Computed values

[r2SCAN] trippkeite CuAs₂O₄: percent a-axis strain at 1% volumetric strain = 0.46, percent c-axis strain at 1% volumetric strain = 0.08
[r2SCAN] MgTaN2 (I41/amd): percent a-axis strain at 1% volumetric strain = 0.29, percent c-axis strain at 1% volumetric strain = 0.43
[r²SCAN+U] MnAs₂O₆ (P-31m): percent a-axis strain at 1% volumetric strain = 0.19, percent c-axis strain at 1% volumetric strain = 0.62
[r2SCAN] HfVGe (P4/nmm): percent a-axis strain at 1% volumetric strain = 0.36, percent c-axis strain at 1% volumetric strain = 0.28